PaTh3O8 (R-3m, No. 166), species: Ti by r²SCAN → energy given off on taking up solid Ti 0.12 eV per Ti atom, mass of Ti taken up in step 1 relative to initial sample mass 27.2 %